* bare (110) face of molybdenum, pentanenitrile adsorbed, slab cell with a surface area of 1.12 nm²: r2SCAN+rVV10 shortest N–Mo distance between the molecule and the surface (N in the molecule, Mo in the surface) 2.03 Å, shortest C–Mo distance between the molecule and the surface (C in the molecule, Mo in the surface) 2.18 Å, maximum adsorption-induced C–N bond stretching in the molecule 19 %, net Bader charge of the adsorbed molecule -1.39 e